Calculated properties

* monoclinic RbVBrCl4 (C2/m): r2SCAN+U+rVV10 shortest V–Cl bond length 2.17 Å, shortest V–Br bond length 2.52 Å, shortest Rb–Cl bond length 3.26 Å
* tetragonal SrAmVO4 (I4mm): r2SCAN+U ħω_p 1.34 eV, RMS Fermi velocity 1.26 ×10⁵ m/s, ρ_0λ product 37.5 ×10⁻¹⁶ Ω m², minimum unscreened plasma frequency 0.33 eV, max. plasma freq. 1.62 eV, resistivity–mean free path product along the best axis 25.8 ×10⁻¹⁶ Ω m²
* triclinic Cu2Mn3Ti(PO4)6 (P1): r2SCAN+U stiffness coefficient c11 194 GPa, stiffness coefficient c12 80.0 GPa, stiffness coefficient c13 62.8 GPa, stiffness coefficient c22 170 GPa, stiffness coefficient c23 60.3 GPa, stiffness coefficient c33 141 GPa
* cubic ZrNi4Ag (F-43m): r2SCAN meta-GGA ħω_p 3.65 eV, RMS Fermi velocity 3.30 ×10⁵ m/s, ρ_0λ product 12.4 ×10⁻¹⁶ Ω m²